orthorhombic AlCdSbS (space group Pca21), carriers: holes
functional: HSE06 with spin-orbit coupling where it matters, averaged at 300 K, over all directions
avg. mh* at the HSE06 level: 0.56 m_0